First-principles data

Calculations on a surface Ta atom (bonded to 10 Ta, and to Cl of the adsorbate; 0.1 Å above the adsorbate-free surface's top heavy atom; one of 6 alike) beside reacted SiCl4 (split into ClSi (on Ta) and 3 × Cl (on Ta)) on adsorbate-free Ta(110) (surface concentration Γ = 0.81 nm⁻²) with r2SCAN on r2SCAN+rVV10 geometries (remark: other products may be lower) yield a ground-state partial charge on Ta from Bader analysis of 0.06 e, a final-state Bader charge of Ta, including the core-hole charge of -0.62 e and an initial-state Ta 4f7/2 CLS range over like atoms (max − min) of 0.20 eV.

With r2SCAN on r2SCAN+rVV10 geometries, we obtain for a surface Ta atom (bonded to 5 N, and to 2 C of the adsorbate; 0.7 Å below the adsorbate-free surface's top heavy atom) beside intact adsorbed CoCp2 on clean, distorted cubic TaN(100) surface (surface concentration Γ = 0.65 nm⁻²) (remark: the thin slab distorts; the surface is metastable, as it has a lower form; partly dissociated, with a bond stretched by over 18%) a ground-state partial charge on Ta from Bader analysis of 1.87 e and a final-state Bader charge of Ta, including the core-hole charge of 1.36 e.